First-principles data

## Ta3NbNi2 (Fmm2)
r²SCAN results
average distance d$_{avg}$ from Nb to the 15 nearest atoms: 2.985 angstrom